Calculated properties

compound & space group & system & method & defect formation energy [eV] \\
\hline
AgPtSbS2 & Cmc21 & neutral S vacancy, S-rich & r2SCAN & 1.54 \\
BiInTe & Pnma & neutral Te vacancy, Te-rich & r2SCANh & 2.41 \\
ScRuZn$_{2}$ & Fm$\bar{3}$m & neutral vacancy on the scandium sublattice (V$_\text{Sc}$), Sc-rich & r2SCAN & -0.66 \\
MgZrO$_{3}$ & R$\bar{3}$ & neutral vacancy on the zirconium sublattice (V$_\text{Zr}$), Zr-rich & r2SCAN & 14.73 \\
Ba$_{9}$Y$_{2}$Si$_{6}$O$_{24}$ & R$\bar{3}$ & neutral vacancy on the oxygen sublattice (V$_\text{O}$), O-rich & r2SCAN & 5.80 \\
L12 Pt3Ag & Pm-3m & neutral Pt vacancy, Pt-rich & r2SCAN+rVV10 & 1.24 \\
CaCdO$_{2}$ & R$\bar{3}$m & neutral vacancy on the oxygen sublattice (V$_\text{O}$), O-rich & r2SCAN & 4.77 \\
Ba$_{4}$Cu$_{2}$Sc$_{2}$O$_{9}$ & Pmmm & neutral vacancy on the oxygen sublattice (V$_\text{O}$), O-rich & r2SCAN & 0.65 \\
D0a MoNi$_{3}$ & - & neutral vacancy on the nickel sublattice (V$_\text{Ni}$), Ni-rich & r2SCAN & 1.69 \\
Ti$_{2}$V$_{2}$SiC$_{3}$ & P6$_{3}$/mmc & neutral vacancy on the silicon sublattice (v$_\text{Si}$), Si-rich & r2SCAN & 1.18 \\
Hg2GeSe4 & I-4 & neutral Se vacancy, Se-rich & r2SCANh & 1.63 \\
Na2GeTeO6 & P-31c & neutral O vacancy, O-rich & r2SCAN & 3.01 \\
Ag2Zn7 & Cmcm & neutral Zn vacancy, Zn-rich & r2SCAN & 0.50 \\
Cu$_{2}$IrO$_{5}$ & C2/c & neutral vacancy on the oxygen sublattice (V$_\text{O}$), O-rich & r2SCAN & 1.86 \\
KGaTe2 & I4/mcm & neutral Ga vacancy, Ga-rich & r2SCAN+rVV10 & 3.01 \\
AgMg$_{2}$AlS$_{4}$ & I$\bar{4}$2m & neutral vacancy on the sulfur sublattice (V$_\text{S}$), S-rich & r2SCAN+rVV10 & 3.66 \\
Li$_{2}$HfWO$_{6}$ & Pc & neutral vacancy on the oxygen sublattice (V$_\text{O}$), O-rich & r2SCAN & 4.05 \\
Cs$_{2}$HgTe & Fm$\bar{3}$m & neutral vacancy on the tellurium sublattice (V$_\text{Te}$), Te-rich & r2SCAN+rVV10 & 3.64 \\
AgCuHgSiSe4 & Pc & neutral Se vacancy, Se-rich & r2SCAN+rVV10 & 1.83 \\
C16 Zr$_{2}$Ni & - & neutral vacancy on the nickel sublattice (V$_\text{Ni}$), Ni-rich & r2SCAN & 1.92 \\
AgCuSe$_{2}$ & P4$_{2}$/ncm & neutral vacancy on the silver sublattice (V$_\text{Ag}$), Ag-rich & r2SCAN & -0.15 \\
BaPt2In5 & Immm & neutral In vacancy, In-rich & r2SCAN & 1.26 \\
RbScS$_{2}$ & P6$_{3}$/mmc & neutral vacancy on the sulfur sublattice (V$_\text{S}$), S-rich & r2SCAN & 4.73 \\
AlSiP$_{3}$ & Pnma & neutral vacancy on the aluminum sublattice (V$_\text{Al}$), Al-rich & r2SCAN & 3.63 \\
stannite Cu2CdSnSe4 & I-42m & neutral Cu vacancy, Cu-rich & r2SCAN & 0.47 \\
AgCdAlTe$_{3}$ & Cm & neutral vacancy on the cadmium sublattice (V$_\text{Cd}$), Cd-rich & r2SCAN+rVV10 & 1.46 \\
Mn$_{4}$Ta$_{2}$O$_{9}$ & P$\bar{3}$c1 & neutral vacancy on the oxygen sublattice (V$_\text{O}$), O-rich & r2SCAN & 5.62 \\
InAsO4 & Cmcm & neutral O vacancy, O-rich & HSE06 & 2.22 \\
PbSb2O6-type CaSb$_{2}$O$_{6}$ & - & neutral vacancy on the oxygen sublattice (V$_\text{O}$), O-rich & r2SCAN & 4.03 \\
cubic antiperovskite Sr$_{3}$BiN & - & neutral vacancy on the nitrogen sublattice (V$_\text{N}$), N-rich & r2SCAN & 2.51 \\
BaPt$_{3}$Si & P4mm & neutral vacancy on the barium sublattice (V$_\text{Ba}$), Ba-rich & r2SCAN & 4.05 \\
Sr$_{4}$CaO$_{5}$ & I4/m & neutral vacancy on the oxygen sublattice (V$_\text{O}$), O-rich & r2SCAN & 6.90 \\